compound; symmetry; system; functional; remark; result; experimental value
VW (100); Cmmm; t_film = 9.3 Å; DFT-PBE; -; surface energy γ 3.53 J/m^2; -
SiC (silicon carbide); R-3m; (11-20) face, t_film = 10.8 Å; DFT-PBEsol; -; surface energy γ 2.62 J/m^2; SiC (phase not stated): mean surface energy 2.8 J/m² (ceramic)
Ag3Pb3AuBi; Pmm2; -; DFT-PBEsol; -; density of states within about 0.4 eV of the Fermi energy 0.381 states/eV per atom; -
alpha-alumina; R-3c; vanadium replacing aluminum, 1 of 16 replaced; PBE+U; -; "M_tot per cell 2 Bohr magnetons; highest spin magnetic moment among all atomic sites 1.839 Bohr magnetons"; -
ordered W0.25Mo0.75N; P-3m1; -; DFT-r2SCAN; doubtful: it includes the strain energy of another functional's geometry; ΔEf -0.44 eV/atom; -
In4Al4As3PSb4; R3m; -; DFT-PBE; -; ΔEf -0.22 eV/atom; -
CuPt-ordered InAs0.5Sb0.5 (11-20); -; t_film = 8.9 Å; DFT-PBEsol; -; "⟨dNN⟩ 2.675 angstrom; slab thickness d between the centres of the outermost atoms 7.665 angstrom; min. internuclear distance 2.623 angstrom"; -
Hf4S5Se3; Cm; sheet, 1 layer; vdW-DF-cx; -; computed band-gap energy 0.90 eV; -